According to r²SCAN, against HSE06's band edges, interstitial H in Ba2ZnO3 in C2/c has a donor ionisation energy (EC − ED) of 1.48 eV, a deepest defect energy level (above the VBM or below the CBM, whichever is closer) of 1.48 eV, an acceptor charge transition level referenced to the VBM of 2.93 eV and an E_f(H_i⁺) at the VBM referenced to H2(g) of -1.36 eV. According to DFT-HSE06, In11VMo12O48 in Cmmm (remark: the magnetic order is undecided) has a magnetization M of 0.19 Bohr magnetons per atom. At the DFT-r2SCAN level, the (010) Ba2Pd5Sn3 surface in Ibam shows a surface formation energy of 0.77 J m-2. According to DFT-r2SCAN, Nb3Cr3N in Fd-3m has a shear modulus of 119 GPa and a Young's modulus E of 301 GPa.